- InMo3S3 [P63/m]: r²SCAN density 5.69 g/cm³, energy above competing phases 27 meV/atom, cohesive energy 4.63 eV/atom
- tetragonal Cs3Mn2Br7 [I4/mmm]: r2SCAN+rVV10 density 4.38 g/cm³, energy above competing phases 15 meV/atom, cohesive energy 3.32 eV/atom
- orthorhombic La3OsO7 [Cmcm]: r²SCAN density 7.43 g/cm³, energy above competing phases -12 meV/atom, cohesive energy 6.61 eV/atom
- ErZnAsO [P4/nmm]: HSE density 7.93 g/cm³, energy above competing phases -3 meV/atom
- rhombohedral aluminum arsenite [R-3]: optB86b-vdW density 3.95 g/cm³, energy above competing phases 5 meV/atom
- tetragonal SmNi2Sn2 [P4/nmm]: r²SCAN density 8.64 g/cm³, energy above competing phases -27 meV/atom, states at Fermi level 0.52 per eV per atom
- Chevrel phase CaMo6S8: r²SCAN density 5.16 g/cm³, energy above competing phases -17 meV/atom, cohesive energy 5.00 eV/atom, states at Fermi level 0.68 per eV per atom
- rhombohedral LiSbTeO6 [R3]: r²SCAN density 5.92 g/cm³, energy above competing phases 14 meV/atom, cohesive energy 4.04 eV/atom
- rhombohedral Y16Zr15TiO56 [R-3m]: r²SCAN density 5.40 g/cm³, energy above competing phases 53 meV/atom, cohesive energy 7.34 eV/atom
- orthorhombic BaAg2Te2 [Pnma]: r²SCAN density 6.65 g/cm³, energy above competing phases -21 meV/atom, cohesive energy 3.39 eV/atom
- tetragonal Sr23Ca8HoO32 [P4/mmm]: r2SCAN0 density 4.88 g/cm³, energy above competing phases 55 meV/atom
- tetragonal Mg8ZrSn7As16 [I-4]: HSEsol density 4.44 g/cm³, energy above competing phases 61 meV/atom